Simulation summary

When the reaction Mo(acac)3(g) + 9/4 Zn(C2H5)2(g) → Mo(s) + 9/4 Zn(g) + 9/4 CHCCCH(g) + 9/2 C2H4(g) + 6 CO(g) + 21/2 H2(g) (acac: acetylacetonate) is calculated with rev-vdW-DF2 (remark: this method missed its lab check, putting depositions too far uphill), the reaction energy (electronic) is 25.53 eV, the ΔG at 200 °C with each gas at 1 bar is 7.75 eV, the ΔG at 300 °C with each gas at 1 bar is 4.66 eV and the ΔG at 400 °C with each gas at 1 bar is 1.57 eV.
When the reaction Ru(cod)(CO)3(g) + 19 N2O(g) → Ru(s) + 11 CO2(g) + 6 H2(g) + 19 N2(g) (cod: 1,5-cyclooctadiene) is calculated with optB88-vdW//rev-vdW-DF2 (remark: this method missed its lab check, putting depositions too far uphill), the reaction energy (electronic) is -45.14 eV, the ΔG at 200 °C with each gas at 1 bar is -57.73 eV, the ΔG at 300 °C with each gas at 1 bar is -59.95 eV and the ΔG at 400 °C with each gas at 1 bar is -62.21 eV.